Compound	Case	Functional	Average iron–oxygen bond length [Å]	Average nickel–oxygen bond length [Å]	Closest approach of fluorine and hydrogen atoms in different molecules [Å]	Shortest nonbonded F...F distance between molecules [Å]	Shortest nonbonded H...H distance between molecules [Å]	Closest approach of nickel and fluorine atoms in different molecules [Å]
solid FeNi2(acac)3(hfac)4	molecular crystal, space group P21, 2 formula units per primitive cell, an ordered model of a disordered crystal	rev-vdW-DF2	2.024	2.042	2.39	2.77	2.29	4.03